Sr2Pd4AuBi3 (P-4m2, #115) by r²SCAN+rVV10 -> principal component of the electric field gradient at the gold site 12.3 ×10²¹ V/m², asymmetry parameter of the electric field gradient at Au 0.00
Sc4Co2Pd (R-3m, #166) by r²SCAN + SOC -> mL(Co) with spins along the a direction 0.038 Bohr magnetons, Co orbital magnetic moment (spin quantization axis along [0.50 1 0.20]) 0.038 Bohr magnetons
Mg2PtAu (P4/mmm, #123) by DFT-r2SCAN -> principal component of the electric field gradient at the platinum site -12.7 ×10²¹ V/m², asymmetry parameter of the electric field gradient at Pt 0.00
RhPt6Sb (P4/mmm) by r²SCAN + SOC -> Rh orbital moment for magnetization along the c axis 0.044 Bohr magnetons, mL(Rh) with spins along the a direction 0.057 Bohr magnetons
CaCrIrO6 (P-31c, #163) by DFT-r2SCAN -> principal component of the electric field gradient at the iridium site 8.36 ×10²¹ V/m², asymmetry parameter of the electric field gradient at Ir 0.85, size of the Ir NMR quadrupolar coupling CQ 165 MHz, highest NQR transition frequency for Ir 91.8 MHz
TlH5P2O8 (C2/c), holes by HSE06 + SOC -> Seebeck coefficient (1e+18 cm⁻³ doping, 300 K) 628 μV/K, Seebeck coefficient (1e+19 cm⁻³ doping, 300 K) 431 μV/K, Seebeck coefficient (1e+20 cm⁻³ doping, 300 K) 241 μV/K, Seebeck coefficient (1e+21 cm⁻³ doping, 300 K) 97 μV/K
Sc2Co2In (Cmmm, #65) by r²SCAN + SOC -> magneto-crystalline anisotropy energy density K_MCA 0.086 MJ/m³, magneto-crystalline anisotropy energy E_MCA 0.024 meV per magnetic atom, μ₀H_a 0.88 T, magnetic hardness parameter κ 1.34, BH_max limit 12 kJ/m³
Lu2PbAt2 (P-3m1, #164) by r²SCAN+rVV10 shifted to the HSE06 gap -> coefficient of direct absorption for 589 nm light 27 per μm
RbCuMnS2 (I-4m2) by r²SCAN + SOC -> magneto-crystalline anisotropy energy density K_MCA -0.12 MJ/m³, magneto-crystalline anisotropy energy E_MCA -0.081 meV per magnetic atom
MgTi2In2 (P4/mbm) by DFT-r2SCAN (remark: The state that began with all its spins parallel has moments of quite other sizes, and lies 54 meV per spin above this order in r2SCAN, which is far less than in the model. So its spins don't follow the model, and none of these values can be relied on) -> antiferromagnetic-to-paramagnetic transition temperature 333 K, MFA critical temperature Tc 587 K
Ba2Fe2O5 (C2/c, #15) by r²SCAN + SOC -> Fe orbital magnetic moment (spin quantization axis along [0.54 0 1]) 0.016 Bohr magnetons, Fe orbital magnetic moment (spin quantization axis along [1 0 −0.57]) 0.016 Bohr magnetons
La3Pt2Ga9 (Immm, #71) by DFT-r2SCAN -> principal component of the electric field gradient at the platinum site 3.95 ×10²¹ V/m², asymmetry parameter of the electric field gradient at Pt 0.39
Fe13Ge3 (Amm2, #38) by r²SCAN + SOC -> magneto-crystalline anisotropy energy density K_MCA 0.25 MJ/m³, magneto-crystalline anisotropy energy E_MCA 0.024 meV per magnetic atom, μ₀H_a 0.31 T, magnetic hardness parameter κ 0.28, BH_max limit 425 kJ/m³
Ga2GeO5 (Cmcm, #63), Fe on the Ga site, in the growth that favours it most by r²SCAN with HSE06 band edges (remark: further charges may be stable) -> charge-state +3 formation energy (EF at the VB maximum) -2.31 eV, charge-state 0 formation energy (EF at the VB maximum) 0.15 eV
γ-BiB3O6, B interstitial by r²SCAN with HSE06 band edges (remark: further charges may be stable) -> E_ZPL (hole capture, initial charge +1) 3.01 eV, lattice reorganization energy λ (h⁺ capture, initial q = +1) 1.21 eV, mean phonon energy ħω for hole capture at q = +1 85 meV, photoluminescence peak energy for radiative recombination of a valence-band hole with the defect in charge state +1 1.80 eV, luminescence band width at 300 K for capture of a hole by the defect with charge +1 0.78 eV
MnPd3Al2 (P4/mmm) by r²SCAN + SOC -> Mn orbital moment for magnetization along the c axis 0.010 Bohr magnetons, mL(Mn) with spins along the a direction 0.011 Bohr magnetons
RbCe2S4 (Pnma, #62) by r²SCAN+rVV10 -> 4p orbital population per Rb atom (occupied states) 6.0, centre of gravity of the occupied Rb 4p states with respect to the Fermi energy -10.58 eV, 5d orbital population per Ce atom (occupied states) 1.9, 4f orbital population per Ce atom (occupied states) 1.1, centre of gravity of the occupied Ce 4f states with respect to the Fermi energy -0.91 eV, 3p orbital population per S atom (occupied states) 4.7
ZnP4 (P21/c, #14) by DFT-r2SCAN -> energy above hull (E_hull) 57 meV per atom
Mn5Co (Cmmm, #65) by DFT-r2SCAN -> universal anisotropy index A^U 2.1
a-Ti0.9Sn0.1O2 on GaN by r²SCAN with hybrid band edges (remark: a learned potential made the glass; this method failed a lab check: barrier for electrons) -> conduction-band offset ΔEc (barrier for electrons) 0.452 eV
Ni2RhPtSi2 (P4mm, #99) by DFT-r2SCAN -> principal component of the electric field gradient at the platinum site -15.3 ×10²¹ V/m², asymmetry parameter of the electric field gradient at Pt 0.00
NbMnIr2 (P4/mmm, #123), 193Ir Mössbauer parameters by DFT-r2SCAN -> electric quadrupole splitting at the iridium nucleus 1.66 mm/s, principal component of the electric field gradient at the iridium site 10.8 ×10²¹ V/m², asymmetry parameter of the electric field gradient at Ir 0.05
CaAu2(SO4)4 (C2/m, #12) by DFT-r2SCAN -> root mean square displacement (RMSD) of S along the crystallographic a axis at 298 K 0.111 Å, u_rms(S) along b at 298 K 0.089 Å, r.m.s. amplitude of thermal vibration of S along the c-axis at T = 298 K 0.109 Å, root mean square displacement (RMSD) of O along the crystallographic a axis at 298 K 0.126 Å, u_rms(O) along b at 298 K 0.114 Å, r.m.s. amplitude of thermal vibration of O along the c-axis at T = 298 K 0.129 Å
wolframite-type ScNbO4, Ti on the Nb site by r²SCAN with HSE06 band edges (remark: further charges may be stable) -> E(+1/-1) - E_VBM 1.12 eV, E_CBM - E(+1/-1) 4.00 eV